A nearest-neighbor Ge_Y–Hf_Y pair in cubic Y₂O₃ [No. 206] (charge -1, spin 1/2, on the Y site with 6 O at a mean 2.28 Å and the Y site with 6 O at a mean 2.28 Å, about C1 symmetry, nucleus: O with 1 Hf at 2.05 Å and 2 Y at 2.26 to 2.27 Å, 3.18 Å from the atom with the most spin) was studied in r2SCAN on HSE06 geometries (remark: the sign means little, as η is near 1), where its ¹⁷O nuclear quadrupole coupling e²Qq/h equals 0.91 MHz.

Within r2SCAN on HSE06 geometries, Cd on Sn's site in rutile SnO2 [P42/mnm] (charge +1, spin 3/2, about C1 symmetry, nucleus: O with 2 Sn at 2.12 to 2.13 Å and 1 Cd at 2.31 Å, with the most spin, mean of 2 alike) is found to have a ¹⁷O nuclear quadrupole coupling e²Qq/h of -8.83 MHz and a spin density integrated over the atom's Voronoi cell of 0.649 electrons.

Within r2SCAN on HSE06 geometries, a nearest-neighbor C_O–Mg_Al pair in α-Al₂O₃ (charge 0, spin 1/2, about C1 symmetry, nucleus: O with 4 Al at 1.83 to 1.98 Å, 2.5 Å from the atom with the most spin) is found to have a ¹⁷O nuclear quadrupole coupling e²Qq/h of 2.51 MHz and a spin density integrated over the atom's Voronoi cell of 0.059 electrons.

Within r2SCAN on HSE06 geometries, a nearest-neighbor Ba_Hf–Cuᵢ pair in monoclinic HfO₂ [No. 14] (charge +1, spin 1, about C1 symmetry, nucleus: O with 1 Cu at 1.90 Å, 2 Hf at 2.02 to 2.14 Å and 1 Ba at 2.44 Å, 1.9 Å from the atom with the most spin) is found to have a ¹⁷O nuclear quadrupole coupling e²Qq/h of -4.54 MHz and a spin density integrated over the atom's Voronoi cell of 0.100 electrons.

Within r2SCAN on HSE06 geometries, the point defect Pt_Zr in monoclinic ZrO₂ [No. 14] (charge -3, spin 1/2, about C1 symmetry, nucleus: O with 4 Zr at 2.10 to 2.30 Å, 4.63 Å from the atom with the most spin) (remark: this charge is never the stable one) is found to have a ¹⁷O nuclear quadrupole coupling e²Qq/h of -0.74 MHz and a spin density integrated over the atom's Voronoi cell of 0.009 electrons.

Within DD-PBE0 on HSE06 geometries, Al on Si's site next to F on O's site in ZrSiO4 [I41/amd] (charge -1, spin 1/2, about Cs symmetry, nucleus: O with 1 Si at 1.61 Å and 2 Zr at 2.16 to 2.19 Å, 2.16 Å from the atom with the most spin) (remark: the sign means little, as η is near 1) is found to have a ¹⁷O nuclear quadrupole coupling e²Qq/h of -2.81 MHz.

Within r2SCAN on HSE06 geometries, a nearest-neighbor Si_Ge–V_Ge pair in rutile GeO₂ [No. 136] (charge -3, spin 1/2, about C1 symmetry, nucleus: O with 1 Si at 1.80 Å and 2 Ge at 1.90 to 1.96 Å, 2.32 Å from the atom with the most spin) is found to have a ¹⁷O nuclear quadrupole coupling e²Qq/h of 5.45 MHz and a spin density integrated over the atom's Voronoi cell of 0.135 electrons.

Within r2SCAN on HSE06 geometries, a nearest-neighbor Ga_Si–S_O pair in α-quartz SiO₂ (charge +2, spin 1/2, about C1 symmetry, nucleus: O with 1 Si at 1.62 Å and 1 Ga at 1.75 Å, 2.78 Å from the atom with the most spin) is found to have a ¹⁷O nuclear quadrupole coupling e²Qq/h of -5.73 MHz and a spin density integrated over the atom's Voronoi cell of 0.048 electrons.